Calculated properties

Crystal, Space group, System, Method, Mean distance from B to 4 N neighbours (for the defect's B) [Å]
boron nitride, #216, "interstitial B (Bᵢ), charge +3, Td symmetry", HSE06 at r2SCAN's lattice, 1.518